C2 Hf3 O1 [C2/m]
functional: r2SCAN meta-GGA
energy of formation: -1.7 eV per atom

Al3 Tc1 Zr2 [P6_3/mmc]
functional: r2SCAN meta-GGA
energy of formation: -0.6 eV per atom

Mn3Co2RuAs3 [Amm2]
functional: r2SCAN meta-GGA
energy of formation: -0.3 eV per atom

Al2 O6 Sr3 [I4/mmm]
functional: r2SCAN meta-GGA
energy of formation: -3.2 eV per atom
measured: Al2 O6 Sr3 (Pa-3): formation enthalpy -844.79 kcal/mol (298 K)

TlSe-type TlInS2 [I4/mcm]
functional: r2SCAN meta-GGA
energy of formation: -0.7 eV per atom

NdCu2Al [Pnma]
functional: r2SCAN meta-GGA
energy of formation: -0.3 eV per atom

Cu2 Ga1 Ge1 La1 [P4/nmm]
functional: r2SCAN meta-GGA
energy of formation: -0.6 eV per atom

K1 N5 Ti4 [R-3m]
functional: r2SCAN meta-GGA
energy of formation: -1.6 eV per atom

argyrodite Li6O(PO4)Cl
functional: r2SCAN meta-GGA
energy of formation: -2.4 eV per atom

Sb3 Sc1 Te6 [P2_1/m]
functional: r²SCAN+rVV10
energy of formation: -0.4 eV per atom

Ca1 P1 [P-62m]
functional: r2SCAN meta-GGA
energy of formation: -1.3 eV per atom

Mg1 O4 Zn3 [Cm]
functional: r2SCAN meta-GGA
energy of formation: -1.9 eV per atom

C3 Cr2 Tb2 [C2/m]
functional: r2SCAN meta-GGA
energy of formation: -0.4 eV per atom

HfPdAs [P-62m]
functional: r2SCAN meta-GGA
energy of formation: -0.8 eV per atom

La1 Mo2 O6 [P2_1]
functional: r²SCAN+U
energy of formation: -2.5 eV per atom

Au3 In4 La1 [P4/mmm]
functional: r2SCAN meta-GGA
energy of formation: -0.6 eV per atom

Cu2 Ge1 Hg1 S2 Se2 [Fmm2]
functional: r2SCAN meta-GGA
energy of formation: -0.3 eV per atom

Cr1 O6 Sm1 Te1 [P-31c]
functional: PBE0
energy of formation: -2.2 eV per atom

O1 Se2 Y2 [C2/m]
functional: r2SCAN meta-GGA
energy of formation: -2.7 eV per atom

Ba4Mn3O10 [Cmce]
functional: r²SCAN+U
energy of formation: -2.6 eV per atom

tetragonal spinel NiRh2O4
functional: r2SCAN meta-GGA
energy of formation: -0.9 eV per atom

Sc3Rh2Si3 [Cmcm]
functional: r2SCAN meta-GGA
energy of formation: -1.1 eV per atom

Cd3BeS4 [I-42m]
functional: r²SCAN+rVV10
energy of formation: -0.9 eV per atom

Ag3 Cs3 Sb2 [R-3m]
functional: r²SCAN+rVV10
energy of formation: -0.4 eV per atom